crystal  symmetry  theory  heat of formation [eV/atom]
AuCdCuSiTe4  I-4  HSE06+D3  -0.1